DFT results

Crystal	Symmetry	Functional	Result
RbGaGeS4	P21	r2SCAN+rVV10	mean energy of the filled germanium 4s states measured from the valence band edge -9.67 eV; Ge 4p orbital occupancy per atom 2.2; S 3p orbital occupancy per atom 4.7; mean energy of the filled sulfur 3p states measured from the valence band edge -1.89 eV
tetragonal Ac1 H1 Li1 P1	No. 129	r2SCAN shifted to the HSE06 gap	long-wavelength refractive index 2.95; optical dielectric constant 8.69; index of refraction n for 589 nm light 3.51; long-wavelength refractive-index anisotropy 0.041; birefringence at a wavelength of 589 nm 0.338; photon energy hν at the 1 per micron onset of direct absorption 1.34 eV